Calculated properties

NaLa2Ga3GeAs4O2 (space group P21/m) by HSE06 => heat of formation -1.35 eV atom⁻¹
Sc$_2$BiSe (space group R$\bar{3}$m) by r2SCAN => heat of formation -1.29 eV atom⁻¹
ordered Sr$_{0.5}$Ca$_{0.5}$O (space group P4/mmm) by r2SCAN => heat of formation -3.05 eV atom⁻¹
Ti$_2$NbO$_6$ (space group I4$_1$/amd) by r2SCAN => heat of formation -3.13 eV atom⁻¹